[r²SCAN+U+rVV10] tetragonal Cs₃MnCl₅(100) (I4/mcm, no. 140): surface energy = 0.24 J/m^2
[r2SCAN] Nd2ZrVO6 (P21/c), (101) surface: surface energy = 1.55 J/m^2
[r2SCAN] Sc4NiZn (F-43m), (110) surface, no spin: surface energy = 1.49 J/m^2
[r2SCAN] arsenolite (As₄O₆) (Fd-3m, no. 227), (551) surface: surface energy = 0.06 J/m^2
[r2SCAN] cubic MnGa₄(100) (Im-3m, no. 229): surface energy = 1.52 J/m^2
[r2SCAN] ZrMnPd6 (P4/mmm), (001) surface: surface energy = 1.58 J/m^2
[r2SCAN] triclinic ordered Na₀.₅Li₀.₅LuN₄O₁₂(010) (P1, no. 1): surface energy = 0.21 J/m^2
[r2SCAN] monoclinic Cr₂Mn₃H₅(301) (C2/m, no. 12): surface energy = 1.38 J/m^2
[r2SCAN] tetragonal Sr₂BeSi₂O₇(201) (P-42₁m, no. 113): surface energy = 0.99 J/m^2
[r2SCAN] MnRhB (Pnma), (001) surface: surface energy = 2.03 J/m^2
[r2SCAN] Ni2Cu (P-3m1), (10-10) surface: surface energy = 2.21 J/m^2
[r2SCAN] orthorhombic SiI₂F₂(100) (Fmm2, no. 42): surface energy = 0.02 J/m^2
[r2SCAN] hexagonal WReC₂(11-20) (P6₃/mmc, no. 194): surface energy = 3.51 J/m^2
[r²SCAN+rVV10] tetragonal AgInSn₂As₄(103) (I-4, no. 82): surface energy = 0.69 J/m^2
[PBEsol] orthorhombic TiMoMnRu₃Ga₂(001) (Cmme, no. 67): surface energy = 2.64 J/m^2
[PBEsol] orthorhombic ordered MoFeGe₀.₂₅Si₀.₇₅(101) (Pmn2₁, no. 31), NM calculation: surface energy = 2.57 J/m^2